Simulation summary

Crystal  System  Functional  Result
the reactant complex of the gas-phase insertion TaBr5 + GeH2 → Ta(GeH2Br)Br4  singlet  ωB97X-D3(BJ)  S − ΣS(free reactants) at 298 K, 1 bar -152.7 J/(mol K); Ta···H separation in the additional bonding contact between the reactants 1.93 Å; Mayer bond index of the additional Ta–H bond joining the two reactants 0.43; overall charge on the first reactant's atoms by Hirshfeld (stockholder) partitioning 0.01 e
post-reaction complex for the gas-phase ligand metathesis InH₂F + BH₃ → InH₃ + BH₂F  calculated as a singlet  ωB97X-D3(BJ)  S − ΣS(free reactants) at 298 K, 1 bar -139.2 J/(mol K); In···B separation in the additional bonding contact between the reactants 2.58 Å; Mayer bond index of the additional In–B bond joining the two reactants 0.18; overall charge on the first reactant's atoms by Hirshfeld (stockholder) partitioning 0.21 e